With HSE06 + SOC, we obtain for the B-doped a-Ti0.50(Si,Ge)0.50 contact on Si0.5Ge0.5 (wide sample 6, dopant on Ge site 6 in layer 1, coordination 1 Ti + 1 Ge + 2 Si) a dopant segregation energy referenced to the bulk of 0.03 eV and an electron barrier height shift of 0.048 eV.
Calculations on the P-on-Si defect in atomic layer 2 (site 1, next to 4 Si atoms) of the Si/amorphous Ni0.50Si0.50 junction, sample 3 with r²SCAN (our DFT code, unrelaxed, k points: 2) yield a dopant segregation energy referenced to the bulk of -0.92 eV and an electron barrier height shift of -0.639 eV.
With HSE06 + SOC, we obtain for substitutional C on Ge site 3 (4 Ti and 3 Si neighbors) in the amorphous Ti0.50(Si,Ge)0.50 contact film on Si0.5Ge0.5 (wide sample 3) a dopant segregation energy referenced to the bulk of -0.6 eV and an electron barrier height shift of -0.048 eV.
Calculations on the As-on-Ge defect in atomic layer 3 (site 1, next to 4 Ge atoms) of the Ge/amorphous Ti0.50Ge0.50 junction, sample 2 with r²SCAN (VASP, unrelaxed, k points: 8) yield a dopant segregation energy referenced to the bulk of -0.52 eV and an electron barrier height shift of -0.408 eV.
Calculations on the S-on-Si defect in atomic layer 2 (site 1, next to 4 Si atoms) of the Si/amorphous Ti0.50Si0.50 junction, sample 14 with r²SCAN (VASP, relaxed, k points: 4) yield a dopant segregation energy referenced to the bulk of -2.08 eV, an electron barrier height shift of -0.09 eV and a dopant-induced volume change ΔV of -7.38 Å³.
Calculations on S for Ge in the film (site 3, with 4 Ti and 3 Si as neighbours) at a contact of amorphous Ti0.50(Si,Ge)0.50 on Si0.5Ge0.5, wide sample 3 with r²SCAN (VASP, unrelaxed, k points: 3) yield a dopant segregation energy referenced to the bulk of -1.51 eV and an electron barrier height shift of -0.021 eV.
With r²SCAN (our DFT code, unrelaxed, k points: 2), we obtain for the P-on-Si defect in atomic layer 1 (site 1, next to 4 Si atoms) of the Si/amorphous Ti0.33Si0.67 junction, sample 3 a dopant segregation energy referenced to the bulk of -0.49 eV and an electron barrier height shift of -0.414 eV.
Calculations on Al substituting for Si in atomic layer 2 of the interface between amorphous Ti0.50Si0.50 and Si (site 3, coordinated by 1 Ti and 4 Si, sample 7) with r²SCAN (our DFT code, on VASP's structure) yield a dopant segregation energy referenced to the bulk of -1.15 eV and an electron barrier height shift of 0.210 eV.
Calculations on As for Si in the film (site 23, with 7 Ti and 2 Si as neighbours) at a contact of amorphous Ti0.50Si0.50 on Si, wide sample 7 with r²SCAN (our DFT code, on VASP's structure) yield a dopant segregation energy referenced to the bulk of -0.25 eV and an electron barrier height shift of 0.009 eV.
With r²SCAN (VASP, relaxed), we obtain for P for Si in plane 1 (site 1, with 2 Ge and 2 Si as neighbours) at a contact of amorphous Ti0.33(Si,Ge)0.67 on Si0.5Ge0.5, sample 2 a dopant segregation energy referenced to the bulk of -0.9 eV, an electron barrier height shift of -0.254 eV and a dopant-induced volume change ΔV of -1.43 Å³.
Calculations on As_Si at the a-Ti0.33(Si,Ge)0.67/Si0.5Ge0.5 contact (sample 2, plane 1, site 1, neighbours: 2 Ge, 2 Si) with r²SCAN (VASP, unrelaxed, k points: 4) yield a dopant segregation energy referenced to the bulk of -0.91 eV and an electron barrier height shift of -0.300 eV.
Calculations on the In-on-Si defect in atomic layer 4 (site 1, next to 4 Si atoms) of the Si/amorphous Ti0.33Si0.67 junction, sample 2 with r²SCAN (our DFT code, on VASP's structure, spin orbit: False) yield a dopant segregation energy referenced to the bulk of -0.17 eV and an electron barrier height shift of 0.468 eV.
Calculations on Se substituting for Si in atomic layer 1 of the interface between amorphous Ti0.50Si0.50 and Si (site 2, coordinated by 2 Ti and 3 Si, sample 13) with HSE06 (VASP, unrelaxed) yield a dopant segregation energy referenced to the bulk of -1.63 eV and an electron barrier height shift of -0.301 eV.
With HSE06 + SOC, we obtain for the Sb-for-Ge substitution at site 3 in plane 1 of the a-Ti0.33(Si,Ge)0.67-on-Si0.5Ge0.5 contact (coordination 1 Ti + 2 Ge + 1 Si, sample 2) a dopant segregation energy referenced to the bulk of -1.39 eV and an electron barrier height shift of -0.368 eV.
Calculations on the Ga_Si defect at film site 5 of Si/a-Ti0.50Si0.50 interface sample 2 (coordination environment: 6 Ti, 3 Si) with r²SCAN (VASP, unrelaxed, k points: 2) yield a dopant segregation energy referenced to the bulk of -0.29 eV and an electron barrier height shift of 0.012 eV.
Calculations on the B-on-Si defect in atomic layer 2 (site 1, next to 4 Si atoms) of the Si/amorphous Ti0.50Si0.50 junction, sample 14 with HSE06 (our DFT code, unrelaxed, k points: 2) yield a dopant segregation energy referenced to the bulk of -0.95 eV and an electron barrier height shift of 0.221 eV.
With HSE06 + SOC, we obtain for P substituting for Si in atomic layer 1 of the interface between amorphous Co0.50Si0.50 and Si (site 1, coordinated by 1 Co and 3 Si, sample 2) a dopant segregation energy referenced to the bulk of -1.09 eV and an electron barrier height shift of -0.250 eV.
Calculations on the Sb-on-Si defect in atomic layer 2 (site 1, next to 4 Si atoms) of the Si/amorphous Pt0.50Si0.50 junction, sample 4 with r²SCAN (VASP, relaxed) yield a dopant segregation energy referenced to the bulk of -1.00 eV, an electron barrier height shift of -0.382 eV and a dopant-induced volume change ΔV of 8.33 Å³.
With r²SCAN (VASP, unrelaxed, k points: 4, spin orbit: False), we obtain for the Sn-on-Si defect in atomic layer 2 (site 2, next to 4 Si atoms) of the Si/amorphous Ti0.33Si0.67 junction, sample 4 a dopant segregation energy referenced to the bulk of -0.02 eV and an electron barrier height shift of -0.012 eV.
Calculations on an atom of boron inserted among 3 Hf and 5 Si neighbours in a void of the amorphous Hf0.50Si0.50 contact film on Si (sample no. 3, site no. 2) with HSE06 (VASP, unrelaxed) yield a dopant segregation energy referenced to the bulk of -1.07 eV and an electron barrier height shift of 0.089 eV.
With HSE06 + SOC, we obtain for the Sb-on-Si defect in atomic layer 5 (site 1, next to 4 Si atoms) of the Si/amorphous Mo0.33Si0.67 junction, sample 2 a dopant segregation energy referenced to the bulk of -0.47 eV and an electron barrier height shift of -1.113 eV.
With r²SCAN (our DFT code, on VASP's structure, spin orbit: False), we obtain for the indium dopant replacing silicon at site 1 of plane 1, next to 3 Ti, 2 Ge and 1 Si atoms, at the interface between Si0.5Ge0.5 and amorphous Ti0.62(Si,Ge)0.38 (sample 3) a dopant segregation energy referenced to the bulk of -1.00 eV and an electron barrier height shift of -0.026 eV.
Calculations on B for Si in plane 2 (site 1, with 4 Si as neighbours) at a contact of amorphous Ni0.50Si0.50 on Si, sample 1 with HSE06 + SOC yield a dopant segregation energy referenced to the bulk of -0.64 eV and an electron barrier height shift of 0.244 eV.
Calculations on Ga substituting for Ge in plane 4 (site 3, 2 Ge and 2 Si neighbors) at the a-Ti0.50(Si,Ge)0.50/Si0.5Ge0.5 interface, sample 10 with HSE06 + SOC yield a dopant segregation energy referenced to the bulk of -0.46 eV and an electron barrier height shift of 0.575 eV.